[PBE] orthorhombic WVO4 in No. 65, (100) surface, 10.0-Å-thick slab: density of states within about 0.2 eV of the Fermi level = 0.420 states/eV per atom, spin polarisation near the Fermi level = 58.10 %
[PBEsol] orthorhombic Hf2NiCu in No. 38: density of states within about 0.2 eV of the Fermi level = 0.987 states/eV per atom, mean Fermi velocity = 2.199 10⁵ m/s
[PBE] orthorhombic HfTiVN3 in No. 44: density of states within about 0.2 eV of the Fermi level = 0.518 states/eV per atom, spin polarisation near the Fermi level = 15.33 %, largest spin moment on one atom = 1.075 μB
[PBEsol] rock-salt NbC, (001) surface, 4.4-Å-thick slab: density of states within about 0.2 eV of the Fermi level = 0.364 states/eV per atom